r2SCAN+SOC gives the hexagonal Ga2Mg (0001) surface (P6_3/mmc) (6.8 Å thick film) (remark: doubtful: the cells may differ in a second way, such as a distortion that only some of them made, so their differences needn't come from the stated change) a work function of 3.84 eV.
DFT (PBEsol) gives a film, in (11-20) orientation, of AgBaSi (with a thickness of about 11 Å, orientation given in the ordered crystal's own axes) a work function of 3.22 eV.
HISS predicts that the tetragonal Al3V5 (100) surface (I4/mmm) (3.7 Å thick film) has a work function of 4.19 eV.
MS-PBEl predicts that the monoclinic CuRuO4 (010) surface (P2_1/c) (8.7 Å thick film) has a work function of 6.18 eV.
DFT (PBEsol) gives the rhombohedral Ga4Mn3 (10-11) surface (R-3m) (7.1 Å thick film) a work function of 4.15 eV.
DFT (PBEsol) predicts that the (110) surface of CoNi2B (Cmcm) (7.8 Å film) has a work function of 4.90 eV.
DFT (r2SCAN) predicts that the hexagonal GaNiZr (10-10) surface (P-62m) (17.7 Å thick film) has a work function of 3.81 eV.
DFT (r2SCAN) predicts that the tetragonal Mo3Ta (001) surface (P4/nmm) (12.7 Å thick film) has a work function of 3.90 eV.
DFT (r2SCAN) predicts that a film, in (100) orientation, of Ga2La2Mg (roughly 8 angstroms thick, using the ordered phase's crystallographic axes, outermost gallium atoms replaced by silicon) has a work function of 2.42 eV.
DFT (PBEsol) predicts that the monoclinic Pb4SSeTe2 (010) surface (C2/m) (6.6 Å thick film) has a work function of 4.36 eV.
hybrid DFT (HSE06) gives a film, in (100) orientation, of InZrSc (around 8 angstroms thick, outermost indium swapped out for gallium) a work function of 3.21 eV.
DFT (r2SCAN) predicts that the (110) surface of Zr8C3N2 (C2/m) (11.1 Å film) has a work function of 3.15 eV.
DFT-LDA predicts that the orthorhombic Zr3SiN (100) surface (Cmcm) (6.9 Å thick film) has a work function of 3.48 eV.
r2SCAN+SOC gives the (001) surface of Ca6Pt5Au (Immm) (22.0 Å film) a work function of 2.95 eV.
DFT (PBEsol) gives the tetragonal RuHf2 (110) surface (P4/mmm) (6.8 Å thick film) a work function of 4.23 eV.
r2SCAN+SOC gives the rhombohedral Zn2CuBa (11-20) surface (R-3m) (4.3 Å thick film) a work function of 2.80 eV.